DFT results

CoNi3 (#123) was studied in MEAM (force field), where its elastic tensor component C44 equals 126.7 GPa, its ν_VRH equals 0.294, its polycrystalline longitudinal sound velocity equals 6.031 km/s, its transverse wave speed c_T in a polycrystalline solid equals 3.258 km/s and its Θ_D (elastic) equals 487.3 K.
Within DFT-PBEsol, Tl2ZnF4 (#139) is found to have an elastic tensor component C44 of -1.17 GPa.
Within EAM (force field), Ti7Ni3 (#186) is found to have an elastic tensor component C44 of 23.88 GPa, a ν_VRH of 0.410, a polycrystalline longitudinal sound velocity of 5.110 km/s, a transverse wave speed c_T in a polycrystalline solid of 1.996 km/s and a Θ_D (elastic) of 267.1 K.
Within PET-OMat-S (machine-learned potential), RhZnBi4 (P4/mmm) is found to have an elastic tensor component C44 of 0.98 GPa and a ν_VRH of 0.442.
Within PET-OMat-S (machine-learned potential), PdCu2Sn2 (#187) is found to have an elastic tensor component C44 of 21.89 GPa, a ν_VRH of 0.367, a polycrystalline longitudinal sound velocity of 3.989 km/s, a transverse wave speed c_T in a polycrystalline solid of 1.828 km/s and a Θ_D (elastic) of 231.6 K.
Co8NiAg (#156) was studied in EAM (force field), where its elastic tensor component C44 equals 52.74 GPa and its ν_VRH equals 0.345.
PdPt3Te8 (#148) was studied in MACE-MPA-0 (machine-learned potential), where its elastic tensor component C44 equals 27.23 GPa, its highest Gamma-point phonon wavenumber of the calculated cell equals 133.4 cm⁻¹, its ν_VRH equals 0.341, its polycrystalline longitudinal sound velocity equals 3.313 km/s, its transverse wave speed c_T in a polycrystalline solid equals 1.627 km/s and its Θ_D (elastic) equals 185.7 K.
Within MACE-MPA-0 (machine-learned potential), NiAuSnSb (#156) is found to have an elastic tensor component C44 of 34.66 GPa, a ν_VRH of 0.341, a polycrystalline longitudinal sound velocity of 3.605 km/s, a transverse wave speed c_T in a polycrystalline solid of 1.771 km/s and a Θ_D (elastic) of 215.7 K.
Mg3RhZn8 (R3m) was studied in PET-MAD-S 1.6 (machine-learned potential), where its elastic tensor component C44 equals 46.48 GPa and its ν_VRH equals 0.257.
Ti6Ni7 (R-3m) was studied in MEAM (force field), where its elastic tensor component C44 equals 50.89 GPa, its ν_VRH equals 0.309, its polycrystalline longitudinal sound velocity equals 5.884 km/s, its transverse wave speed c_T in a polycrystalline solid equals 3.095 km/s and its Θ_D (elastic) equals 432.0 K.
Within PET-OMAD-S (machine-learned potential), MgSc3In2 (#164) is found to have an elastic tensor component C44 of 24.50 GPa, a ν_VRH of 0.313, a polycrystalline longitudinal sound velocity of 4.461 km/s, a transverse wave speed c_T in a polycrystalline solid of 2.329 km/s and a Θ_D (elastic) of 278.2 K.
Within Stillinger-Weber (force field), HgZn3S3Se (#160) is found to have an elastic tensor component C44 of 23.78 GPa, a ν_VRH of 0.347, a polycrystalline longitudinal sound velocity of 4.683 km/s, a transverse wave speed c_T in a polycrystalline solid of 2.265 km/s and a Θ_D (elastic) of 271.4 K.
Within PET-OMAD-S (machine-learned potential), CaCu2As2 (P-3m1) (remark: doubtful: the cell is unstable against strain in DFT) is found to have an elastic tensor component C44 of 33.30 GPa, a ν_VRH of 0.344, a polycrystalline longitudinal sound velocity of 4.312 km/s, a transverse wave speed c_T in a polycrystalline solid of 2.102 km/s and a Θ_D (elastic) of 265.4 K.
KNaMg2Bi2 (#99) was studied in DFT-PBEsol, where its elastic tensor component C44 equals 8.63 GPa, its ν_VRH equals 0.270, its polycrystalline longitudinal sound velocity equals 2.872 km/s, its transverse wave speed c_T in a polycrystalline solid equals 1.613 km/s and its Θ_D (elastic) equals 170.2 K.
Within PET-OMAD-S (machine-learned potential), TaAu2Cu (#99) is found to have an elastic tensor component C44 of 68.03 GPa, a ν_VRH of 0.392, a polycrystalline longitudinal sound velocity of 3.658 km/s, a transverse wave speed c_T in a polycrystalline solid of 1.542 km/s and a Θ_D (elastic) of 207.6 K.
Within DFT-PBEsol, RbNbI6 (R-3) is found to have an elastic tensor component C44 of 7.91 GPa, a highest Gamma-point phonon wavenumber of the calculated cell of 162.9 cm⁻¹, a ν_VRH of 0.335, a polycrystalline longitudinal sound velocity of 1.825 km/s, a transverse wave speed c_T in a polycrystalline solid of 0.909 km/s and a Θ_D (elastic) of 89.73 K.
CoPdNi2 (#119) was studied in PET-OMat-S (machine-learned potential), where its elastic tensor component C44 equals 106.8 GPa, its ν_VRH equals 0.298, its polycrystalline longitudinal sound velocity equals 5.346 km/s, its transverse wave speed c_T in a polycrystalline solid equals 2.869 km/s and its Θ_D (elastic) equals 416.6 K.
SrEuCa12 (R-3) was studied in MACE-MPA-0 (machine-learned potential), where its elastic tensor component C44 equals 7.35 GPa, its highest Gamma-point phonon wavenumber of the calculated cell equals 155.6 cm⁻¹, its mixing energy relative to EuCa6 and SrCa6 in the R-3 structure equals 1.857 meV/atom, its ν_VRH equals 0.300, its polycrystalline longitudinal sound velocity equals 3.668 km/s and its transverse wave speed c_T in a polycrystalline solid equals 1.960 km/s.
NbCuAl (I4mm) was studied in PET-OMat-S (machine-learned potential), where its elastic tensor component C44 equals 110.9 GPa, its ν_VRH equals 0.288, its polycrystalline longitudinal sound velocity equals 6.026 km/s, its transverse wave speed c_T in a polycrystalline solid equals 3.287 km/s and its Θ_D (elastic) equals 442.7 K.
Within PET-MAD-S 1.6 (machine-learned potential), Hf4RuRh3 (I4/mmm) is found to have an elastic tensor component C44 of 43.36 GPa, a ν_VRH of 0.388, a polycrystalline longitudinal sound velocity of 3.892 km/s, a transverse wave speed c_T in a polycrystalline solid of 1.667 km/s and a Θ_D (elastic) of 217.1 K.
HfCoGe2 (#129) was studied in PET-OMat-S (machine-learned potential), where its elastic tensor component C44 equals 95.01 GPa, its ν_VRH equals 0.257, its polycrystalline longitudinal sound velocity equals 4.828 km/s, its transverse wave speed c_T in a polycrystalline solid equals 2.762 km/s and its Θ_D (elastic) equals 363.4 K.
HfTiNbSn (#99) was studied in PET-OMat-S (machine-learned potential), where its elastic tensor component C44 equals 65.95 GPa, its ν_VRH equals 0.324, its polycrystalline longitudinal sound velocity equals 4.430 km/s, its transverse wave speed c_T in a polycrystalline solid equals 2.262 km/s and its Θ_D (elastic) equals 279.2 K.
Within DFT-PBEsol, Mg4VN4 (#215) is found to have an elastic tensor component C44 of 73.57 GPa, a maximum spin magnetic moment on a single atom of 0.972 μB and a ν_VRH of 0.254.
CdZnTe2 (I-42d) was studied in DFT-PBEsol, where its elastic tensor component C44 equals 25.10 GPa, its ν_VRH equals 0.322, its polycrystalline longitudinal sound velocity equals 3.479 km/s, its transverse wave speed c_T in a polycrystalline solid equals 1.782 km/s and its Θ_D (elastic) equals 189.4 K.
melilite-type Sr2ZnGe2OS6 was studied in DFT-r2SCAN, where its elastic tensor component C44 equals 22.15 GPa, its ν_VRH equals 0.280, its polycrystalline longitudinal sound velocity equals 4.838 km/s, its transverse wave speed c_T in a polycrystalline solid equals 2.674 km/s and its Θ_D (elastic) equals 311.7 K.
AgInGeO4 (#82) was studied in SevenNet-l3i5 (machine-learned potential), where its elastic tensor component C44 equals 16.58 GPa, its ν_VRH equals 0.391, its polycrystalline longitudinal sound velocity equals 3.787 km/s, its transverse wave speed c_T in a polycrystalline solid equals 1.602 km/s and its Θ_D (elastic) equals 209.2 K.
Within DFT-r2SCAN, CaYPTe (#160) is found to have an elastic tensor component C44 of 44.91 GPa, a ν_VRH of 0.219, a polycrystalline longitudinal sound velocity of 5.102 km/s, a transverse wave speed c_T in a polycrystalline solid of 3.059 km/s and a Θ_D (elastic) of 334.2 K.
AgCd2AlS4 (#121) was studied in DFT-r2SCAN, where its elastic tensor component C44 equals 26.16 GPa, its highest Gamma-point phonon wavenumber of the calculated cell equals 427.5 cm⁻¹, its ν_VRH equals 0.368, its polycrystalline longitudinal sound velocity equals 4.545 km/s, its transverse wave speed c_T in a polycrystalline solid equals 2.076 km/s and its Θ_D (elastic) equals 244.0 K.
SrMg2F6 (#162) was studied in PET-MAD-S 1.6+D3(BJ) (machine-learned potential), where its elastic tensor component C44 equals 49.21 GPa, its ν_VRH equals 0.296, its polycrystalline longitudinal sound velocity equals 6.084 km/s, its transverse wave speed c_T in a polycrystalline solid equals 3.275 km/s and its Θ_D (elastic) equals 457.4 K.
Within PET-OMat-S (machine-learned potential), InGa3P3Sb (#156) is found to have an elastic tensor component C44 of 22.57 GPa, a ν_VRH of 0.277, a Vickers hardness (empirical model) of 4.614 GPa, a polycrystalline longitudinal sound velocity of 4.655 km/s, a transverse wave speed c_T in a polycrystalline solid of 2.584 km/s and a Θ_D (elastic) of 295.3 K.
Within PET-OMat-S (machine-learned potential), ZrCr6Ge6 (#191) is found to have an elastic tensor component C44 of 103.0 GPa, a ν_VRH of 0.236, a polycrystalline longitudinal sound velocity of 6.227 km/s, a transverse wave speed c_T in a polycrystalline solid of 3.659 km/s and a Θ_D (elastic) of 500.3 K.
Within PET-MAD-S 1.6 (machine-learned potential), Nb3V4Sn2 (#164) is found to have an elastic tensor component C44 of 39.97 GPa, a ν_VRH of 0.332, a polycrystalline longitudinal sound velocity of 5.156 km/s, a transverse wave speed c_T in a polycrystalline solid of 2.583 km/s and a Θ_D (elastic) of 338.9 K.